Computed values

Within DFT (PBEsol), a (001) film of MgScNi (about 8 Å thick (on the ordered crystal's own axes)) is found to have an E_vac − E_F of 3.68 eV.

Within DFT (LDA), the (100) surface of Mg5Zr4 (space group I4/mmm) (9.8 Å film) is found to have an E_vac − E_F of 3.41 eV.

Within r2SCAN+rVV10, a FeAsSe(010) slab (space group P2₁/c) (8.7 Å thick film) is found to have an E_vac − E_F of 4.76 eV.

Within r2SCAN+SOC, a Ga₂Au₄Y₃(110) slab (space group C2/m) (8.2 Å thick film) is found to have an E_vac − E_F of 3.55 eV.

Within GAM, a (100)-oriented film of NiPt₂W (~10 Å slab cut parallel to {110} of the tetragonal parent structure, with Pd occupying the outermost Ni sites) is found to have an E_vac − E_F of 5.06 eV.

an InAgCa₂(110) slab (space group Fm3̄m) (10.5 Å thick film) was studied in DFT (PBEsol), where its E_vac − E_F equals 3.17 eV.

an AlCu₃Ti₂(010) slab (space group Cmmm) (6.3 Å thick film) was studied in DFT (r2SCAN), where its E_vac − E_F equals 3.97 eV.

Within DFT (PBEsol), a Te(111) slab (space group Pm3̄m) (9.1 Å thick film) is found to have an E_vac − E_F of 4.52 eV. Experimentally, Te (hexagonal, P3121) has a work function of 4.95 eV.

The (10-11) surface of LaY4Al2 (space group R-3m) (13.5 Å film) was studied in DFT (r2SCAN), where its E_vac − E_F equals 3.05 eV.

Within HSE12s, a Ga₄Au₂Sc₃(001) slab (space group C2/m) (21.9 Å thick film) is found to have an E_vac − E_F of 4.13 eV.

The (010) surface of Co5NiGa6 (space group Cmmm) (6.0 Å film) was studied in hybrid DFT (HSE06) (remark: doubtful), where its E_vac − E_F equals 4.62 eV.

A (10-10) film of Mo2Zn (about 12 Å thick ({211} on the underlying cubic axes), with Nb for the outermost Mo) was studied in MGGAC (remark: doubtful), where its E_vac − E_F equals 3.69 eV.